{"compound": "CuGe2LuNi", "space_group": "I-4m2", "method": "r²SCAN", "calculated VBM–CBM gap [eV]": 0.0}
{"compound": "Al2As3In2P", "space_group": "Cmm2", "system": "+3% (001) biaxial strain", "method": "HSE", "calculated VBM–CBM gap [eV]": 1.6}
{"compound": "antimony(III) sulfide", "system": "sheet, uniaxial ε = +1.6% along the shortest lattice translation", "method": "HSE06@PBE", "calculated VBM–CBM gap [eV]": 1.9}
{"compound": "AlIn3N2P2", "space_group": "Cm", "method": "GGA-PBEsol", "calculated VBM–CBM gap [eV]": 0.0}
{"compound": "MnNi3Sc2", "space_group": "Cmmm", "method": "MGGAC", "calculated VBM–CBM gap [eV]": 0.0}
{"compound": "K3NaAu2Sb2", "space_group": "Pm", "method": "PBEsol+D3", "calculated VBM–CBM gap [eV]": 0.7}
{"compound": "Ba2CuF2O2", "space_group": "I4/mmm", "method": "HSE", "calculated VBM–CBM gap [eV]": 0.0}
{"compound": "Al4CoIr5", "space_group": "P4/mmm", "method": "GGA-PBEsol", "calculated VBM–CBM gap [eV]": 0.0}
{"compound": "CdO2Sn", "space_group": "Pmn2_1", "system": "uniaxially strained by -0.75% along [010]", "method": "rev-vdW-DF2", "calculated VBM–CBM gap [eV]": 0.2}
{"compound": "Cu4RhTa", "space_group": "F-43m", "method": "HSE", "calculated VBM–CBM gap [eV]": 0.0}
{"compound": "Cr3O10Sr4", "space_group": "I4/mmm", "system": "-1.6% (001) biaxial strain", "method": "GGA-PBEsol", "remark": "not the ground state", "calculated VBM–CBM gap [eV]": 0.0}
{"compound": "BeCuGaS3", "space_group": "Cc", "system": "at the lattice parameters of BeCuGaSe3", "method": "GGA-PBEsol", "calculated VBM–CBM gap [eV]": 0.8}